Relaxed structures from a DFT study of interstitial H near the interface of Si3N4 on GaN(1-100)

They can include metastable forms and reference structures, such as a clean host or a free molecule. Learned potentials proposed many of the starting structures, and made any amorphous part.

A periodic cell (Ga160H37N300Si100, charge -1), relaxed in HSE06:
597
Lattice="12.7344 10.3688 0 -12.7344 10.3688 0 -0.7444 -0.0573 24.4299" pbc="T T T"
H 7.721 9.907 0.006
Ga -1.78 2.443 0.527
Ga -8.043 12.833 0.478
Ga -1.789 12.806 0.527
Ga 4.688 12.772 0.452
Ga -4.953 12.971 0.461
Ga 7.791 12.953 0.454
N 4.563 14.83 0.529
N -11.297 9.621 0.607
N 1.449 9.594 0.617
Ga 1.489 2.54 0.651
N -1.895 4.456 0.75
N -5.036 4.602 0.698
N 1.333 4.576 0.655
N -1.878 9.684 0.692
N 10.861 9.696 0.7
Ga 1.484 12.875 0.658
N -1.909 14.826 0.748
N 1.295 14.937 0.696
N -5.052 14.983 0.708
N 4.634 4.463 0.781
Ga -8.175 7.739 0.933
Ga -1.881 7.717 0.925
Ga 1.321 7.673 0.908
Ga 4.539 7.674 0.892
N 4.75 9.644 0.852
N -7.991 9.672 0.865
Ga -1.893 18.097 0.932
Ga 1.285 18.063 0.902
Ga -5.011 7.705 0.961
Ga 7.716 7.719 0.988
N -4.956 9.642 0.98
N 7.784 9.658 0.991
Ga -0.173 10.324 1.508
Ga 12.556 10.342 1.518
N -3.388 12.316 1.545
N 9.35 12.321 1.543
N -0.175 1.926 1.55
Ga 2.983 5.138 1.615
Ga -9.692 10.34 1.637
Ga 3.052 10.309 1.635
N -9.64 12.289 1.611
N -6.462 12.343 1.599
N -0.181 12.282 1.551
N 3.109 12.28 1.609
N 6.259 12.347 1.581
Ga 2.953 15.499 1.573
Ga -3.444 5.133 1.735
Ga -0.255 5.136 1.665
Ga -3.371 10.378 1.731
Ga 9.367 10.383 1.74
Ga -3.46 15.508 1.734
Ga -0.291 15.512 1.686
Ga 6.11 15.487 1.683
Ga 6.128 5.152 1.758
N -6.623 7.054 1.837
N -0.297 7.095 1.83
N 2.911 7.084 1.81
Ga -6.504 10.419 1.794
Ga 6.22 10.402 1.792
N -0.31 17.473 1.845
N 2.916 17.451 1.752
N -3.439 7.071 1.873
N 6.113 7.085 1.859
N -3.439 17.447 1.886
Ga -0.199 2.544 3.429
Ga 3.03 2.561 3.45
N -0.199 9.715 3.418
Ga -3.389 12.925 3.444
Ga -0.205 12.906 3.429
Ga 3.03 12.92 3.445
Ga 9.348 12.925 3.442
N 2.976 14.878 3.439
N -0.197 20.088 3.422
N -3.422 4.495 3.546
N -0.23 4.495 3.5
N 2.966 4.51 3.485
N -9.75 9.695 3.475
N 2.986 9.702 3.486
Ga -6.541 12.945 3.462
Ga 6.188 12.932 3.453
N -3.42 14.867 3.55
N -0.237 14.86 3.509
N 6.134 14.873 3.51
Ga -6.598 7.747 3.617
Ga -3.414 7.749 3.641
Ga 2.946 7.738 3.595
Ga -0.242 7.753 3.605
Ga 6.131 7.76 3.631
N -6.559 9.707 3.59
N -3.371 9.712 3.551
N 6.174 9.722 3.599
N 9.366 9.718 3.558
N -6.575 14.88 3.577
Ga -0.247 18.128 3.616
Ga 2.944 18.102 3.567
Ga 9.321 7.753 3.653
N -1.787 1.929 4.389
N 1.404 1.93 4.375
Ga -1.812 5.141 4.449
Ga 1.374 5.141 4.416
Ga 4.544 5.152 4.449
Ga -11.348 10.348 4.381
Ga -8.173 10.349 4.439
Ga -1.763 10.344 4.417
Ga 1.382 10.346 4.38
Ga 10.974 10.349 4.422
Ga 4.558 10.351 4.448
N -8.134 12.299 4.416
N -4.96 12.299 4.421
N -1.789 12.294 4.392
N 1.404 12.301 4.371
N 4.599 12.303 4.417
N 7.771 12.304 4.412
Ga 1.377 15.506 4.399
Ga 4.541 15.519 4.427
Ga -5.011 5.151 4.457
N -8.204 7.104 4.493
N -5.014 7.102 4.526
N -1.822 7.097 4.525
N 1.352 7.1 4.498
N 4.533 7.108 4.516
N 7.724 7.111 4.539
Ga -4.963 10.352 4.469
Ga 7.771 10.355 4.473
Ga -4.998 15.527 4.489
Ga -1.816 15.51 4.457
N -1.82 17.467 4.536
N 1.36 17.465 4.481
Ga 1.391 2.559 6.236
N -11.353 9.7 6.23
N 1.378 9.704 6.232
Ga 1.39 12.927 6.233
Ga -1.793 2.555 6.253
N -5.008 4.515 6.29
N -1.817 4.505 6.29
N 1.379 4.511 6.268
N 4.556 4.521 6.293
Ga -5.008 7.748 6.338
Ga -1.822 7.738 6.336
Ga 1.363 7.743 6.31
Ga -8.189 7.751 6.315
Ga 4.546 7.753 6.329
Ga 7.729 7.752 6.348
N -8.184 9.707 6.27
N -4.976 9.702 6.286
N -1.778 9.698 6.261
N 4.549 9.711 6.278
N 7.759 9.708 6.29
N 10.959 9.699 6.264
Ga -8.156 12.939 6.263
Ga -4.976 12.935 6.273
Ga -1.794 12.921 6.255
Ga 4.577 12.94 6.262
Ga 7.755 12.936 6.267
N -4.996 14.883 6.316
N -1.815 14.872 6.296
N 1.386 14.88 6.254
N 4.556 14.892 6.272
Ga -1.819 18.108 6.344
Ga 1.37 18.109 6.301
N -0.194 1.918 7.189
Ga -3.417 5.141 7.219
Ga -0.215 5.135 7.198
Ga 2.965 5.154 7.209
N -6.603 7.114 7.244
N -3.422 7.095 7.243
N -0.226 7.092 7.225
N 2.951 7.11 7.228
Ga -12.922 10.333 7.187
Ga -9.778 10.347 7.175
Ga -3.375 10.336 7.172
Ga -0.192 10.333 7.188
Ga 2.953 10.348 7.178
Ga 9.362 10.339 7.173
Ga -6.58 10.354 7.164
Ga 6.154 10.357 7.167
N -9.757 12.302 7.187
N -6.571 12.309 7.212
N -3.38 12.29 7.198
N -0.193 12.288 7.189
N 2.977 12.305 7.187
N 6.162 12.312 7.21
N 9.352 12.294 7.193
Ga -6.589 15.528 7.229
Ga -3.409 15.511 7.234
Ga -0.208 15.503 7.194
Ga 2.969 15.523 7.202
Ga 6.142 15.529 7.22
N -3.417 17.465 7.25
N -0.216 17.459 7.221
N 2.956 17.477 7.222
N 6.135 7.115 7.252
Ga -0.191 2.535 9.048
Ga -3.386 2.553 9.047
N -0.213 4.486 9.035
Ga -0.245 7.725 9.044
Ga -9.779 7.754 9.044
Ga 2.951 7.756 9.047
N -9.772 9.711 9.009
N -6.58 9.724 8.976
N -3.387 9.68 8.984
N -0.183 9.683 9.027
N 2.959 9.713 9.012
N 6.153 9.727 8.978
N 9.349 9.682 8.984
Ga -0.19 12.903 9.05
Ga -9.751 12.951 9.032
Ga 2.983 12.953 9.033
N -0.206 14.855 9.033
Ga -0.237 18.093 9.042
N -0.179 20.05 9.024
N -3.441 4.501 9.061
N 2.982 4.531 9.056
Ga -3.448 7.725 9.074
Ga -6.6 7.768 9.074
Ga 6.136 7.77 9.077
Ga -3.384 12.92 9.051
Ga -6.568 12.96 9.066
Ga 6.165 12.962 9.065
N -6.586 14.903 9.068
N -3.433 14.868 9.072
N 2.985 14.902 9.052
N 6.146 14.906 9.06
Ga -3.443 18.095 9.078
Ga -1.826 5.094 9.948
N -1.846 7.048 9.941
N 1.349 7.094 9.946
Ga -1.799 10.289 9.913
Ga 10.939 10.29 9.908
Ga -8.165 10.4 9.869
Ga -4.976 10.35 9.873
Ga 4.567 10.403 9.868
Ga 7.759 10.353 9.869
N -1.836 17.417 9.938
N 1.356 17.462 9.948
N -1.786 1.876 9.969
N 1.419 1.908 9.99
Ga 1.375 5.133 9.961
Ga -5.024 5.155 10.041
Ga 4.575 5.175 10.012
N -8.199 7.128 9.984
N -5.039 7.107 10.037
N 4.534 7.128 9.98
N 7.699 7.106 10.036
Ga -11.334 10.322 9.99
Ga 1.396 10.324 9.992
N -1.783 12.244 9.974
N -4.969 12.313 9.998
N 1.42 12.279 9.994
N 7.764 12.316 9.995
N -8.179 12.359 10.006
N 4.556 12.363 10.007
Ga -5.021 15.523 10.044
Ga -1.818 15.463 9.953
Ga 1.38 15.501 9.963
Ga 4.577 15.544 10.014
N -4.976 9.684 11.64
N 7.759 9.686 11.634
N -8.119 9.779 11.641
N 4.612 9.781 11.64
Ga 1.29 7.736 11.749
N -1.791 9.586 11.694
N 10.949 9.587 11.688
Ga -1.764 2.457 11.827
Ga 1.456 2.523 11.833
N -1.842 4.4 11.752
N 1.4 4.467 11.782
Ga -1.908 7.643 11.763
Ga -8.249 7.823 11.785
Ga 4.482 7.824 11.777
Ga -1.762 12.827 11.831
Ga 1.458 12.894 11.839
N -1.832 14.768 11.755
N 1.405 14.838 11.787
Ga -1.897 18.013 11.759
Ga 1.298 18.103 11.753
N -5.079 4.548 11.905
N 4.604 4.616 11.876
Ga -5.085 7.762 11.895
Ga 7.654 7.763 11.891
N -11.301 9.691 11.853
N 1.429 9.694 11.854
Ga -8.17 13.038 11.868
Ga -4.936 12.963 11.861
Ga 4.565 13.041 11.873
Ga 7.797 12.964 11.858
N -5.075 14.915 11.906
N 4.609 14.988 11.881
Ga -6.509 10.415 12.544
Ga 6.225 10.414 12.538
N -0.307 6.96 12.629
Ga -3.379 10.144 12.628
Ga 9.359 10.145 12.617
N -6.562 12.336 12.645
N 6.173 12.336 12.645
N -0.298 17.331 12.632
N -0.1 1.851 12.747
Ga -0.241 4.961 12.701
N 2.85 7.099 12.693
Ga -12.963 10.247 12.746
Ga -0.236 15.331 12.713
N 2.855 17.471 12.707
Ga -3.408 4.957 12.791
Ga 2.939 5.165 12.757
N -3.47 6.941 12.768
Ga -0.231 10.249 12.752
Ga -9.599 10.332 12.762
Ga 3.135 10.335 12.764
N -3.354 12.103 12.794
N 9.379 12.104 12.789
N -0.098 12.225 12.756
Ga -3.403 15.328 12.789
Ga 2.944 15.537 12.763
N -3.459 17.311 12.752
N -6.734 7.373 12.935
N 6 7.37 12.92
Ga -6.617 5.303 13.044
Ga 6.114 5.297 13.031
N -9.703 12.295 12.973
N 3.033 12.3 12.981
H -6.573 12.514 13.649
H 6.165 12.509 13.65
N -8.893 9.166 14.135
N 3.837 9.16 14.128
H -0.772 9.883 14.143
H -0.762 20.249 14.14
Si -10.064 7.982 14.233
Si 2.664 7.977 14.217
N -3.783 9.196 14.212
N 8.958 9.193 14.195
N -0.331 4.043 14.339
Si -0.305 7.421 14.294
Si 5.451 8.55 14.337
Si -0.296 17.788 14.299
N -3.454 3.876 14.372
N 3.159 4.344 14.406
Si -3.466 7.54 14.445
Si -7.281 8.557 14.353
N -6.366 9.973 14.371
N 6.368 9.965 14.361
N -3.429 14.248 14.369
N -0.325 14.42 14.356
N 3.171 14.721 14.414
Si -3.456 17.907 14.428
Si -3.162 2.187 14.512
Si -0.112 2.384 14.453
Si -3.154 12.56 14.516
Si -0.109 12.761 14.462
N 1.052 8.446 14.604
Si -9.829 13.031 14.642
N 1.057 18.817 14.615
Si 2.908 13.04 14.651
N -1.86 7.513 14.957
N -6.728 15.36 14.97
N 6.013 15.374 14.993
N -1.853 17.879 14.953
N -1.573 1.776 15.117
N -1.568 12.147 15.124
Si -4.863 10.046 15.194
Si 7.873 10.028 15.181
N 1.395 2.141 15.383
N 0.273 6.289 15.418
N 1.395 12.534 15.393
N -4.314 16.683 15.449
N 0.287 16.657 15.423
H -1.565 0.862 15.549
Si 4.465 4.424 15.515
N -4.324 6.321 15.491
Si 4.473 14.798 15.529
H -1.559 11.232 15.557
N -4.153 11.6 15.635
N 8.58 11.583 15.627
N 2.864 7.132 15.668
N 5.564 7.563 15.722
N 2.873 17.527 15.699
Si -0.39 4.827 15.834
N -7.166 7.583 15.753
N -8.468 13.025 15.796
N 4.265 13.031 15.809
Si -3.557 15.056 15.849
Si -3.578 4.674 15.857
H -1.799 7.292 15.943
Si -0.373 15.2 15.858
H -1.802 17.658 15.94
Si -5.985 6.316 16.037
Si 6.76 6.299 15.997
Si 1.267 7.444 16.087
Si 1.269 17.818 16.1
H -5.408 13.889 16.441
N -1.982 4.862 16.505
N 7.684 9.024 16.53
H 7.304 13.883 16.488
N -1.968 15.236 16.523
N -5.057 9.062 16.56
Si -8.54 7.122 16.699
Si 4.186 7.114 16.666
H -6.03 8.809 16.688
H 6.713 8.752 16.65
N -4.493 3.54 16.885
N -10.529 10.468 16.9
N 2.205 10.493 16.872
N -4.486 13.933 16.871
N 4.243 5.37 16.98
N 4.264 15.748 16.989
Si 1.604 1.746 17.128
H 1.552 4.838 17.092
Si 1.605 12.137 17.138
H 1.569 15.237 17.12
N 0.611 4.478 17.2
N 0.631 14.873 17.238
Si 8.628 12.223 17.3
Si -4.093 12.262 17.305
Si -8.324 12.615 17.463
Si 4.414 12.618 17.475
N 0.787 8.028 17.561
H -2.853 9.806 17.606
N 0.774 18.383 17.576
H 9.872 9.717 17.654
N 6.634 6.227 17.805
Si 1.021 9.733 17.84
N -6.137 6.276 17.896
Si -11.716 9.714 17.866
N -0.709 9.952 17.932
N -0.712 20.301 17.947
N 3.82 8.126 18.025
Si 8.479 9.416 17.967
Si -4.228 9.491 17.968
N -7.971 10.975 18.017
N 4.769 10.978 18.028
Si -1.893 5.343 18.118
N -8.89 8.105 18.086
Si -9.319 9.847 18.1
Si 3.408 9.867 18.077
N -9.901 12.893 18.119
N 2.837 12.898 18.137
Si -1.896 15.717 18.139
N 0.212 1.977 18.245
Si 5.4 5.097 18.201
N -7.133 13.664 18.24
N 5.618 13.665 18.235
N -2.661 2.093 18.281
N -1.83 7.036 18.317
N 7.705 11.002 18.302
N -5.022 11.06 18.322
N 0.224 12.374 18.27
N -2.647 12.488 18.291
Si 5.369 15.466 18.255
N -1.867 17.412 18.323
Si -0.654 8.22 18.476
Si -0.675 18.575 18.482
Si -1.256 1.031 18.707
Si 0.328 3.674 18.682
Si -1.245 11.418 18.713
Si 0.358 14.073 18.729
H 2.465 6.127 18.907
H 2.339 16.563 18.857
N -3.417 5.137 18.973
N 8.359 8.024 18.961
N -4.283 8.088 18.966
Si 6.179 10.615 19.039
Si -6.56 10.686 19.042
N -3.418 15.492 18.989
N -1.187 4.203 19.213
N -10.655 9.843 19.238
N 2.07 9.889 19.21
N -1.169 14.596 19.246
Si 6.731 7.43 19.314
Si -5.889 7.533 19.28
Si -2.793 3.511 19.402
Si -3.208 6.846 19.392
Si 3.466 7.073 19.398
N -6.696 9.041 19.43
N 5.973 8.978 19.436
Si -2.777 13.889 19.429
Si -3.253 17.21 19.397
Si 3.42 17.371 19.416
N 4.964 6.044 19.658
N 4.764 16.226 19.713
Si 2.746 2.946 19.824
N 1.518 4.171 19.838
H -5.227 4.347 19.898
Si 5.795 13.132 19.902
Si -6.992 13.213 19.937
Si 2.752 13.261 19.859
N 1.562 14.544 19.916
H -5.199 14.693 19.867
N -0.129 8.398 20.072
N -0.149 18.735 20.085
H 5.3 8.949 20.199
H -7.378 8.961 20.179
N -1.691 10.83 20.365
N 11.043 10.821 20.365
Si -11.254 8.927 20.523
Si 1.506 8.974 20.519
N 6.005 11.536 20.512
N -6.825 11.599 20.516
N 4.313 13.64 20.49
N -8.466 13.839 20.461
N -5.76 14.215 20.574
N 6.96 14.197 20.586
N -9.922 7.827 20.816
N 2.862 7.935 20.769
N -3.28 2.827 20.934
H -0.658 3.353 20.953
N -2.761 6.886 21.008
N -5.858 7.235 21.002
N -10.577 12.216 20.975
N 2.127 12.19 21.008
N -3.28 13.209 20.954
H -0.651 13.714 20.981
N -2.776 17.274 21.008
Si 4.766 4.995 21.094
N 6.922 7.235 21.059
Si 4.775 15.164 21.112
H -2.052 6.178 21.212
Si -0.843 9.519 21.173
H -2.047 16.584 21.201
Si -0.861 19.876 21.173
Si 1.696 5.039 21.339
H -5.773 6.272 21.285
H 7.141 6.294 21.351
H 2.802 11.547 21.395
H -9.894 11.583 21.366
N -0.618 2.523 21.533
Si 1.743 15.338 21.472
Si -2.103 1.709 21.556
Si -2.116 12.076 21.564
N -0.631 12.887 21.566
N 3.285 5.551 21.662
N -12.037 9.789 21.807
N 0.711 9.811 21.807
Si -4.724 13.622 21.882
Si 8.024 13.594 21.88
N 3.346 15.571 21.881
Si 0.988 2.344 22.121
N 1.051 6.416 22.218
Si 0.963 12.666 22.163
Si -6.861 11.391 22.316
Si 5.885 11.37 22.306
Si 2.676 7.218 22.379
Si -2.942 7.825 22.386
Si -5.789 8.268 22.444
N 1.158 16.746 22.366
Si -2.96 18.205 22.394
H -1.171 3.885 22.476
Si 6.949 8.277 22.472
N -1.749 9.058 22.527
H -1.186 14.272 22.481
Si 2.615 17.814 22.507
N -1.753 19.428 22.536
N 1.218 3.969 22.554
N -4.211 9.025 22.649
N 8.522 9.047 22.677
N -6.983 9.586 22.667
N 5.753 9.589 22.679
N 1.201 14.275 22.663
N 5.579 15.218 22.681
N -7.218 15.263 22.664
N -4.287 4.596 22.858
N -1.289 4.827 22.86
N -5.623 12.483 22.908
N 7.117 12.468 22.909
N -4.325 14.996 22.863
N -1.298 15.215 22.867
H 3.427 3.618 23.112
N 2.724 9.104 23.103
N -10.041 9.18 23.107
N -2.597 11.683 23.201
N 10.152 11.694 23.197
N -8.286 11.605 23.344
N 4.431 11.608 23.31
Si 0.339 5.216 23.358
Si -2.892 10.014 23.387
Si 1.277 10.037 23.38
Si 9.845 10.025 23.396
Si -11.501 10.1 23.376
Si 0.32 15.552 23.429
Si 4.072 15.654 23.433
N 1.06 1.417 23.541
Si 3.922 4.989 23.464
Si -5.739 5.327 23.521
Si -8.538 9.911 23.544
Si 4.176 9.895 23.525
Si -5.811 15.717 23.527
Si -2.781 5.149 23.577
N -5.836 7.025 23.644
N 1.068 11.731 23.57
Si -2.807 15.531 23.577
N -2.834 6.813 23.728
N -8.994 6.917 23.681
N 6.873 7.047 23.677
N -2.847 17.194 23.735
N 3.534 6.665 23.761
H 0.093 6.806 24.061
H 0.009 17.183 24.083
H -5.764 9.843 24.427
